Calculated properties

Compound; Case; Theory; Remark; ε(1-/2-) − Ev [eV]; Ec − ε(1-/2-) [eV]
sinoite (Si2ON2); magnesium substitutional on silicon (MgSi); r²SCAN with HSE06 band edges + a polaron self-interaction correction; "an unsure finite-size correction; a charge may not be stable; the host's gap may be too narrow; the carriers probably lie mostly on the host's atoms"; 2.51; 4.11